Calculated properties

[r2SCAN+rVV10//rev-vdW-DF2] CH₂CHCCH* -> CHCHCCH* + H* on IrSi(011) with Si termination, in the b < a < c setting (remark: not checked against measurements): ΔE of reaction with adsorbates at infinite separation = -0.02 eV
[optB88-vdW//r2SCAN+rVV10] hydroxylated m-ZrO₂(1̄11) with 4.5 bridging OH/nm², reaction O-H* + MoO2Cl2 → O-MoO2Cl* + HCl at a full inhibitor layer of aniline (bound by aniline + OH* → C6H6N* + H2O; 2.3 per nm²), slab cell with a surface area of 1.33 nm² (remark: not checked against measurements; the separated products may be too high): net reaction energy with reactants and products at infinite separation = -0.30 eV
[optB88-vdW//rev-vdW-DF2] reaction Ti(CH3CH(CH2)O)(CH3CH(CH3)O)* → Ti(CH3CH(CH3)O)* + CH3CH(CH2)O* on Si/Ti-terminated C54-TiSi2(131) (axes a < b < c) (remark: this method puts whole depositions too far uphill): ΔE of reaction with adsorbates at infinite separation = 0.93 eV
[ωB97M-V//r2SCAN+rVV10] H-passivated Si(100)-2×1 with each dimer atom bonded to one H, reaction Si-H* + HfCp(OMe)3 → Si-Hf(C5H5)(OMe)2* + MeOH (HfCp(OMe)3 = (cyclopentadienyl)trimethoxohafnium), slab cell with a surface area of 1.18 nm² (remark: not checked against measurements): energy change of reaction from isolated reactants to adsorbed products = 0.06 eV, net reaction energy with reactants and products at infinite separation = 0.47 eV, desorption energy E_des of the gas-phase product = 0.41 eV
[rev-vdW-DF2//r2SCAN+rVV10] (011̄2) surface of α-AlF₃ at its pentacoordinate site, ligand transfer F* + AlCl3 → Cl* + AlFCl2, which hands Cl to a top Al atom (originally bonded to 5 F), A = 1.92 nm² per surface cell (remark: not checked against measurements; the ligand ends on another atom): reaction energy ΔE = E(separated products) − E(separated reactants) = 0.10 eV
[optB88-vdW//rev-vdW-DF2] splitting of cyclo[CH₂CH₂CH₂CHCHCH] into cyclohexa-1,3-diene and atomic hydrogen on molybdenum (111) (all species adsorbed), chd: 1,3-cyclohexadiene (remark: not checked against measurements): ΔE of reaction with adsorbates at infinite separation = -0.37 eV
[HSE06-D3(BJ)//r2SCAN+rVV10] (2×1) phase of H-covered Ge(001), reaction C (second layer) + Ge (top layer) → C (top layer) + Ge (second layer) (direct exchange between the top two layers; the two bonded atoms swap places directly, with no adatom or vacancy to help), lateral cell area of 2.56 nm² (remark: not checked against measurements): Δ_rE = -0.96 eV
[RPBE//rev-vdW-DF2] the reaction SiH2Cl2* → SiHCl2* + H* on Co/Si-terminated CoSi(100) precovered with 20.5 Co per nm², 1.17 nm² cell (remark: not checked against measurements; it may split as it lands; an adsorbed state may be short-lived): ΔE of reaction with adsorbates at infinite separation = -1.87 eV
[rev-vdW-DF2//r2SCAN+rVV10] clean Ge(001)-(2×1), reaction Sn (second layer) + Ge (top layer) → Sn (top layer) + Ge (second layer) (direct exchange between the top two layers; the two bonded atoms swap places directly, with no adatom or vacancy to help), lateral cell area of 2.56 nm² (remark: not checked against measurements; a bare dimer is flat rather than buckled in some state): Δ_rE = -0.21 eV, ΔE_rxn, product at the best site found = -0.29 eV
[ωB97M-V//r2SCAN+rVV10] amorphous Al2O3 with 7.2 OH per nm², reaction O-H* + WF6 → O-WF5* + HF at a full inhibitor layer of acetic acid (bound by AcOH + OH* → C2H3O2* + H2O; 5.4 per nm²), 1.11 nm² cell (remark: not checked against measurements; one patch of a glass that a learned potential made; the reference layer relaxed to a lower form; the slab has a lower form): net reaction energy with reactants and products at infinite separation = 1.18 eV
[RPBE//rev-vdW-DF2] the reaction Sc(Me-amd)* + H* → Sc* + HMe-amd* on Sc/Si-terminated ScSi(010) (axes c < a < b), HMe-amd: N,N'-dimethylacetamidine, Me-amd: N,N'-dimethylacetamidinate (remark: this method puts whole depositions too far uphill; the program warned about an electronic state): ΔE of reaction with adsorbates at infinite separation = 2.06 eV
[ωB97M-V//r2SCAN+rVV10 with a CCSD(T) cluster correction] amorphous SiO2 with 4.1 OH per nm², reaction O-SiH2(NHtBu)* + H2O → O-SiH2(OH)* + tBuNH2 (co-reactant's ligand exchange; following O-H* + SiH2(NHtBu)2 → O-SiH2(NHtBu)* + tBuNH2; the grafted Si is bonded to one O of the surface), 1.45 nm² cell (remark: not checked against measurements; one patch of a glass that a learned potential made; the by-product is still bonded): reaction energy to the adsorbed product state, referenced to the separated reactants, before desorption = -0.34 eV, desorption energy E_des (gaseous product) = 0.13 eV
[PBE0-D3(BJ) on r2SCAN+rVV10 geometries] amorphous Si₃₆N₂₂C₂₈H₅₄ (SiCN:H, [H] = 39 at.%), reaction Si-N + H2S → Si-SH + H-N of one molecule with one Si-N bond, attack on one representative Si center with 1 H, 1 N and 2 C neighbors, breaking its 1.81 Å bond to the N that bridges 3 Si at 109° and 123° to that bond (remark: the same calculation in r2SCAN+rVV10 missed its lab check on reaction energies; the glass is a bond-switching model; includes a lasting rearrangement of the glass): E(product) − E(empty glass) − E(free molecule) = 0.01 eV
[RPBE//r2SCAN+rVV10] amorphous InGaZnO₄ with a surface OH concentration of 6.9 per nm², reaction O-H* + O-AlEt2* → (O)2AlEt* + C2H6 (later ligand exchange; following O-H* + AlEt3 → O-AlEt2* + C2H6; the grafted Al is bonded to one O and one OH of the surface), lateral cell area of 1.16 nm² (remark: not checked against measurements; one patch of a glass that a learned potential made; other bonds change too): reaction energy ΔE_r to the isolated products = 0.58 eV
[RPBE//rev-vdW-DF2] CH₂N(CH₂)CHCH* → CH₂NCH₂* + C₂H₂* on Ni-terminated δ-Ni₂Si(100) (b < a < c) (remark: not checked against measurements): ΔE of reaction with adsorbates at infinite separation = -0.10 eV
[r2SCAN+rVV10//rev-vdW-DF2] reaction cyclo[CH(Si)CHCHCHCH]* → (Cp)* + Si* on Si-terminated MnP-type RhSi(011) (axes b < a < c) (remark: not checked against measurements): ΔE of reaction with adsorbates at infinite separation = -0.02 eV